{"compound": "2H-SnS₂", "space_group": "P-3m1", "system": "ultrathin sheet, 2L", "method": "PBE+D3(BJ)", "electron affinity (EA) [eV]": 5.20, "measured": "SnS2 (P-3m1): electron affinity 4.16 eV (single crystal, 300 K, slight surface contamination, possible band bending, XPS and IPES)"}
{"compound": "Al6AsP5", "space_group": "P31m", "method": "DFT (r2SCAN)", "remark": "doubtful: it includes the strain energy of another functional's geometry", "E_form [eV/atom]": -0.73}
{"compound": "Mg2SiGeO6", "space_group": "Cm", "system": "neutral Mg vacancy (6-fold site), 30-atom cell, from the pure elements", "method": "SevenNet-0 (machine-learned potential)", "energy of formation [eV]": 7.69}
{"compound": "Hf2SSe2Te", "space_group": "P3m1", "system": "neutral Se vacancy (site 1 of 2), 24-atom cell", "method": "r2SCAN+D3(BJ)", "average outward relaxation of the first-neighbor shell around the defect [Å]": -0.006, "largest atomic shift in the host crystal [Å]": 0.031}
{"compound": "ZnSiO₃", "space_group": "C2/m", "system": "(100) surface plane, film thickness 11.8 Å", "method": "DFT-PBE", "ionization energy [eV]": 6.32}
{"compound": "SnGe₃", "space_group": "R3m", "system": "biaxially strained by +0.5% in the (0001) plane ({111} in cubic notation)", "method": "DFT (LDA)", "average DOS within approximately ±0.4 eV of the Fermi level [states/eV per atom]": 0.089}
{"compound": "Ga₄P₃N", "space_group": "P-43m", "system": "neutral nitrogen vacancy, pure-element reservoirs, 32-atom supercell", "method": "DFT-PBE", "energy of formation [eV]": 2.00}
{"compound": "SrHBr", "space_group": "P4/nmm", "method": "HSE06+D3(BJ)", "calculated maximum gap around the Fermi energy [eV]": 4.804, "calculated ε(lowest unoccupied) − ε(highest occupied) [eV]": 4.804}
{"compound": "TiAsCl", "system": "ultrathin sheet", "method": "HSEsol", "remark": "doubtful", "ionization energy [eV]": 5.39}
{"compound": "PbSiGe2", "space_group": "Cm", "method": "PET-OMAD-S (machine-learned potential)", "volume [Å³ per atom]": 25.9}
{"compound": "rock-salt HfN", "system": "carbon replacing nitrogen, sublattice concentration 1/16", "method": "DFT-PBEsol", "substitutional energy [eV]": 1.40}
{"compound": "NaNCO", "space_group": "R3m", "system": "(11-20) surface plane, film thickness 8.6 Å", "method": "DFT-PBEsol", "calculated bandgap energy [eV]": 4.52}
{"compound": "MgCaC₂N₄", "space_group": "C2/m", "system": "(010) surface plane, film thickness 3.4 Å", "method": "DFT-PBEsol", "ionization energy [eV]": 5.73}
{"compound": "wurtzite MgTe", "system": "(10-10) surface plane, film thickness 8.0 Å", "method": "HSE06@PBE", "ionization energy [eV]": 6.33}
{"compound": "B1 ZnO", "system": "(001) surface plane, film thickness 12.8 Å", "method": "DFT-PBE", "specific surface energy [J/m²]": 0.60}
{"compound": "Sb₄S₃Te₃", "space_group": "Cm", "system": "ultrathin sheet, 2L", "method": "HSE06@PBE", "calculated bandgap energy [eV]": 0.57}